Simulation summary

r2SCAN + T-matrix and Boltzmann transport gives a phosphorus atom occupying a zinc lattice site in rhombohedral zinc indium gallium oxide (ZnInGaO₄) in No. 160 (ordered model, q = +3, n_def = 1×10²⁰ cm⁻³, without phonon-carrier scattering) (remark: this method missed its lab check on dopants that give free carriers; the defect's scattering is probably a little low; the real, disordered material conducts heat much less well) a mean phonon relaxation rate due to defect scattering at 0.5 THz of 0.10 ns⁻¹ and a mean phonon relaxation rate due to defect scattering at 1 THz of 2.2 ns⁻¹.